r²SCAN predicts that a (30-32)-oriented surface of Sc2TeO6 (scandium tellurate) (#150) has a surface energy of 1.42 J/m².
r2SCAN+rVV10 predicts that a TlBiO3(0 1 0) slab (#54) has a surface energy of 0.56 J/m².
r²SCAN predicts that the (10-11) surface of YHf2N3 (P-3m1) has a surface energy of 1.99 J/m².
r²SCAN gives a Fe3Te4(1 1 0) slab (#15) a surface energy of 0.27 J/m².
r²SCAN predicts that a Zr5AgIn2(1 1 0) slab (#140) has a surface energy of 1.45 J/m².
r²SCAN gives a Ti3B4(0 0 1) slab (#71) a surface energy of 2.32 J/m².
r2SCAN+rVV10 gives a Ba2InSb2F(1 1 2) slab (#19) a surface energy of 0.66 J/m².
r²SCAN gives a MgB2C2(0 0 1) slab (#64) a surface energy of 1.65 J/m².
r2SCAN+rVV10 gives a NaBiTe2(1 1 0) slab (#227) a surface energy of 0.48 J/m².
r²SCAN predicts that a Pt2GaSi(1 1 -1) slab (#11) has a surface energy of 1.48 J/m².
r²SCAN gives the (103) surface of Ta3VP4 (Pmm2) a surface energy of 2.30 J/m².
r²SCAN predicts that the (011) surface of Zr2TiN (Immm) has a surface energy of 2.18 J/m².